Calculations on Ta5WRu4 in P4/mmm with GGA-PBEsol yield an atomic volume of 16 Å^3/atom.